a shorted capacitor of tetragonal (P4mm) PbZr0.5Ti0.5O3 (001) between SrO-ended SrIrO3(001) electrodes, 17 cation planes thick, ending in (Zr,Ti)O2, ordered alloy, cubic perovskite SrIrO3 strained to fit the film, abrupt single-domain model, planes counted from the interface that the polarization points away from
functional: r²SCAN+rVV10
remark: not checked against measurements
mean cation Bader charge in cation plane 13: 2.47 e
mean cation Bader charge in cation plane 14: 1.41 e
mean cation Bader charge in cation plane 15: 2.47 e
mean cation Bader charge in cation plane 16: 1.40 e
mean cation Bader charge in cation plane 17: 2.44 e

P4mm PbTiO3(001) ferroelectric capacitor with RuO2-terminated SrRuO3(001) top and bottom electrodes in short circuit, 17 cation planes thick, ending in PbO, cubic perovskite SrRuO3 strained to fit the film, abrupt single-domain model, with Sr in place of all the outermost cations at its top interface, polarized away from the top interface, planes counted from the interface that the polarization points away from
functional: r²SCAN+rVV10
remark: not checked against measurements
mean cation Bader charge in cation plane 13: 1.44 e
mean cation Bader charge in cation plane 14: 2.32 e
mean cation Bader charge in cation plane 15: 1.44 e
mean cation Bader charge in cation plane 16: 2.31 e
mean cation Bader charge in cation plane 17: 1.44 e

P4mm BaTiO3(001) ferroelectric capacitor with SrO-terminated SrRuO3(001) top and bottom electrodes in short circuit, 17 cation planes thick, ending in TiO2, at -3% biaxial strain, cubic perovskite SrRuO3 strained to fit the film, abrupt single-domain model, planes counted from the interface that the polarization points away from
functional: r²SCAN+rVV10
remark: not checked against measurements
mean cation Bader charge in cation plane 13: 2.28 e
mean cation Bader charge in cation plane 14: 1.56 e
mean cation Bader charge in cation plane 15: 2.28 e
mean cation Bader charge in cation plane 16: 1.55 e
mean cation Bader charge in cation plane 17: 2.27 e

short-circuited Pt(001)/BaTiO3(001)/Pt(001) capacitor with a tetragonal P4mm film, 17 cation planes thick, ending in TiO2, at -2% biaxial strain, fcc Pt strained to fit the film, abrupt single-domain model, planes counted from the interface that the polarization points away from
functional: r²SCAN+rVV10
remark: not checked against measurements
mean cation Bader charge in cation plane 13: 2.28 e
mean cation Bader charge in cation plane 14: 1.56 e
mean cation Bader charge in cation plane 15: 2.28 e
mean cation Bader charge in cation plane 16: 1.55 e
mean cation Bader charge in cation plane 17: 2.12 e

metal–ferroelectric–metal stack (P4mm BaTiO3 (001) film, RuAl (001) electrodes with Ru termination, short-circuited), 16 cation planes thick, ending in TiO2 below and BaO above, CsCl-type RuAl strained to fit the film, abrupt single-domain model, polarized away from the top interface, planes counted from the interface that the polarization points away from
functional: r²SCAN+rVV10
remark: not checked against measurements; the electrode is strained by up to 5.9%
mean cation Bader charge in cation plane 13: 1.56 e
mean cation Bader charge in cation plane 14: 2.28 e
mean cation Bader charge in cation plane 15: 1.57 e
mean cation Bader charge in cation plane 16: 2.01 e

short-circuited Au(001)/KNbO3(001)/Au(001) capacitor with a tetragonal P4mm film, 17 cation planes thick, ending in KO, fcc Au strained to fit the film, abrupt single-domain model, planes counted from the interface that the polarization points away from
functional: r²SCAN+rVV10
remark: not checked against measurements
mean cation Bader charge in cation plane 13: 0.83 e
mean cation Bader charge in cation plane 14: 2.86 e
mean cation Bader charge in cation plane 15: 0.83 e
mean cation Bader charge in cation plane 16: 2.84 e
mean cation Bader charge in cation plane 17: 0.82 e

metal–ferroelectric–metal stack (P4mm PbTiO3 (001) film, CoAl (001) electrodes with Co termination, short-circuited), 17 cation planes thick, ending in TiO2, CsCl-type CoAl strained to fit the film, abrupt single-domain model, planes counted from the interface that the polarization points away from
functional: r²SCAN+rVV10
remark: not checked against measurements
mean cation Bader charge in cation plane 13: 2.30 e
mean cation Bader charge in cation plane 14: 1.43 e
mean cation Bader charge in cation plane 15: 2.30 e
mean cation Bader charge in cation plane 16: 1.43 e
mean cation Bader charge in cation plane 17: 1.98 e

short-circuited Pt(001)/PbTiO3(001)/Pt(001) capacitor with a tetragonal P4mm film, 17 cation planes thick, ending in PbO, fcc Pt strained to fit the film, abrupt single-domain model, with Sr in place of all the outermost cations at its top interface, polarized toward the top interface, planes counted from the interface that the polarization points away from
functional: r²SCAN+rVV10
remark: not checked against measurements
mean cation Bader charge in cation plane 13: 1.43 e
mean cation Bader charge in cation plane 14: 2.31 e
mean cation Bader charge in cation plane 15: 1.43 e
mean cation Bader charge in cation plane 16: 2.27 e
mean cation Bader charge in cation plane 17: 1.59 e

a shorted capacitor of tetragonal (P4mm) BaTiO3 (001) between Pd(001) electrodes, 17 cation planes thick, ending in TiO2, fcc Pd strained to fit the film, abrupt single-domain model, planes counted from the interface that the polarization points away from
functional: r²SCAN+rVV10
remark: not checked against measurements
mean cation Bader charge in cation plane 13: 2.30 e
mean cation Bader charge in cation plane 14: 1.56 e
mean cation Bader charge in cation plane 15: 2.29 e
mean cation Bader charge in cation plane 16: 1.56 e
mean cation Bader charge in cation plane 17: 2.12 e

a shorted capacitor of tetragonal (P4mm) KNbO3 (001) between TiC(001) electrodes, 16 cation planes thick, ending in NbO2 below and KO above, rock-salt TiC strained to fit the film, abrupt single-domain model, polarized away from the top interface, planes counted from the interface that the polarization points away from
functional: r²SCAN+rVV10
remark: not checked against measurements; the electrode is strained by up to 8.1%
mean cation Bader charge in cation plane 13: 0.83 e
mean cation Bader charge in cation plane 14: 2.85 e
mean cation Bader charge in cation plane 15: 0.83 e
mean cation Bader charge in cation plane 16: 2.61 e

short-circuited Pd(001)/KNbO3(001)/Pd(001) capacitor with a tetragonal P4mm film, 17 cation planes thick, ending in KO, fcc Pd strained to fit the film, abrupt single-domain model, planes counted from the interface that the polarization points away from
functional: r²SCAN+rVV10
remark: not checked against measurements
mean cation Bader charge in cation plane 13: 0.83 e
mean cation Bader charge in cation plane 14: 2.86 e
mean cation Bader charge in cation plane 15: 0.83 e
mean cation Bader charge in cation plane 16: 2.83 e
mean cation Bader charge in cation plane 17: 0.80 e

short-circuited Cr(001)/BaTiO3(001)/Cr(001) capacitor with a tetragonal P4mm film, 17 cation planes thick, ending in TiO2, bcc Cr strained to fit the film, abrupt single-domain model, planes counted from the interface that the polarization points away from
functional: r²SCAN+rVV10
remark: not checked against measurements
mean cation Bader charge in cation plane 13: 2.30 e
mean cation Bader charge in cation plane 14: 1.56 e
mean cation Bader charge in cation plane 15: 2.29 e
mean cation Bader charge in cation plane 16: 1.57 e
mean cation Bader charge in cation plane 17: 1.87 e